Calculations on a LaIrAl2(11-20) slab in R3m, #160 (10.9 Å film) with vdW-DF3-opt2 yield a vacuum work function of 3.97 eV.